DFT results

With PBEsol+DMFT, we obtain for the (11-20) surface of NaCrSe2 [R3m] (3.7 Å film) a long-time d-shell moment in the paramagnet (maximum over sites) of 3.156 μ_B and a largest instantaneous d-electron local moment of 3.418 μ_B.

Calculations on a Sb atom occupying a Ni lattice site (site 1 of 2) in SrNi$_4$O$_8$ [No. 166] (1/8 substitution) with PBEsol+DMFT yield a long-time d-shell moment in the paramagnet (maximum over sites) of 1.707 μ_B and a largest instantaneous d-electron local moment of 1.796 μ_B.